First-principles data

α-cristobalite SiO₂(101) surface with a single-silanol density of 4.9 nm⁻², reaction O-Mo(NtBu)2(NMe2)* + H2O + H2O → O-Mo(NtBu)2(OH)* + HNMe2 + H2O (co-reactant's ligand exchange; following O-H* + Mo(NtBu)2(NMe2)2 → O-Mo(NtBu)2(NMe2)* + HNMe2; the grafted Mo is bonded to one O of the surface), periodic surface cell, 1.63 nm²; r2SCAN+rVV10; transition-state interatomic distance of the H–O bond made in the reaction: 1.63 Å; transition-state interatomic distance of the H–N bond made in the reaction: 1.32 Å; transition-state interatomic distance of the Mo–O bond made in the reaction: 2.39 Å; TS bond length of the shorter of the two O–H bonds that are cleaved: 1.00 Å; R(O-H) in the transition-state geometry, longer of the two bonds broken: 1.19 Å; TS bond length of the Mo–N bond that is cleaved: 2.10 Å
OH-terminated amorphous TiO₂ (4.1 OH nm⁻²), reaction C2H3O2* + H2O → AcOH + OH* at a full inhibitor layer of acetic acid (bound by AcOH + OH* → C2H3O2* + H2O; 4.1 per nm²), simulation cell cross-section 1.46 nm²; r2SCAN+rVV10 (remark: one patch of a glass that a learned potential made); dTS(H–O) of the bond formed in the reaction: 1.27 Å; dTS(O–Ti) of the bond formed in the reaction: 2.25 Å; dTS(O–H) of the bond cleaved in the reaction: 1.16 Å; dTS(C–Ti) of the bond cleaved in the reaction: 3.02 Å; O-Ti interatomic distance at the TS geometry (min. of 3 bonds broken in the reaction): 2.01 Å; longest oxygen–titanium distance in the transition state among the 3 such bonds broken in the reaction: 3.80 Å
Si(100) (2×1) surface with two H per dimer, one on each dimer atom, reaction Si-H* + SiPh(OMe)3 → Si-SiPh(OMe)2* + MeOH (ligand exchange on a hydrogen-ended surface), periodic surface cell, 1.18 nm²; r2SCAN+rVV10; transition-state interatomic distance of the H–O bond made in the reaction: 1.00 Å; R(Si-Si) in the transition-state geometry, new bond: 2.95 Å; TS bond length of the Si–H bond that is cleaved: 2.22 Å; TS bond length of the Si–O bond that is cleaved: 1.79 Å; lower bound on the magnitude of the imaginary frequency at the transition state: 95 1/cm
amorphous WO3 with 4.1 OH per nm² (a model of tungsten's native oxide), reaction EtOH → OEt* + H* (by O-H scission; EtOH = ethanol), 1.46 nm² cell; r2SCAN+rVV10 (remark: one patch of a glass that a learned potential made); dTS(H–O) of the bond formed in the reaction: 1.20 Å; dTS(O–W) of the bond formed in the reaction: 2.03 Å; dTS(O–H) of the bond cleaved in the reaction: 1.22 Å; lower bound on the magnitude of the imaginary vibrational frequency at the transition state: 1134 1/cm
amorphous HfO2 with 6.7 OH per nm², reaction iPrOH → OiPr* + H* (by O-H scission; iPrOH = isopropanol), 1.19 nm² cell; r2SCAN+rVV10 (remark: one patch of a glass that a learned potential made); dTS(H–O) of the bond formed in the reaction: 1.24 Å; dTS(O–Hf) of the bond formed in the reaction: 2.21 Å; dTS(O–H) of the bond cleaved in the reaction: 1.18 Å; lower bound on the magnitude of the imaginary vibrational frequency at the transition state: 590 1/cm
β-phase Si₃N₄(0001) covered by 6.0 OH and 6.0 NH per nm², reaction OH* + aniline → NHPh* + H2O, simulation cell cross-section 1.50 nm²; r2SCAN+rVV10 (remark: the slab has a lower form); dTS(H–O) of the bond formed in the reaction: 1.53 Å; dTS(Si–N) of the bond formed in the reaction: 2.00 Å; dTS(N–H) of the bond cleaved in the reaction: 1.06 Å; dTS(Si–O) of the bond cleaved in the reaction: 2.49 Å; lower bound on the magnitude of the imaginary vibrational frequency at the transition state: 246 1/cm; ZPE(TS) − ZPE(separated reactants): -0.01 eV
bare Cu(111), reaction C2H5O* + H2O → EtOH + OH* at a full inhibitor layer of ethanol (bound by EtOH → C2H5O* + ½ H2; 4.7 per nm²), 1.48 nm² cell; r2SCAN+rVV10; dTS(H–O) of the bond formed in the reaction: 1.09 Å; dTS(O–H) of the bond cleaved in the reaction: 1.34 Å; O-Cu interatomic distance at the TS geometry (min. of 3 bonds broken in the reaction): 2.03 Å; longest oxygen–copper distance in the transition state among the 3 such bonds broken in the reaction: 3.02 Å; lower bound on the magnitude of the imaginary vibrational frequency at the transition state: 70 1/cm; ZPE(TS) − ZPE(separated reactants): 0.02 eV
hydroxylated monoclinic ZrO2(-111), with 4.5 bridging OH per nm², carrying the product of O-H* + MoO2Cl2 → O-MoO2Cl* + HCl, reaction MoO2Cl* + H2 → MoHOCl(OH)*, 1.33 nm² cell; r2SCAN+rVV10 (remark: the precursor's own reaction is doubtful); dTS(H–O) of the bond formed in the reaction: 1.23 Å; dTS(Mo–H) of the bond formed in the reaction: 1.90 Å; interatomic H–H distance at the TS for a bond that breaks: 1.02 Å; lower bound on the magnitude of the imaginary vibrational frequency at the transition state: 1418 1/cm